DFT results

a-Al2O3 covered by crystalline MoRu
functional: r2SCAN with HSE06 band edges
remark: a learned potential made the glass; doubtful
E_F − E_v at the interface: 4.248 eV

Ti3Ni on amorphous ZrO2
functional: r2SCAN with HSE06 band edges
remark: a learned potential made the glass; doubtful
E_F − E_v at the interface: 4.22 eV

a-HfSiO4 covered by largely disordered HfPt, with 4.5 interfacial O atoms per nm²
functional: r2SCAN with HSE06 band edges
remark: a learned potential made the glass; doubtful
E_F − E_v at the interface: 4.655 eV

a-Al0.8Si0.2O0.97N0.42/4H-SiC interface
functional: r2SCAN with hybrid band edges
remark: a learned potential made the glass
valence band offset (VBO, hole barrier): 1.518 eV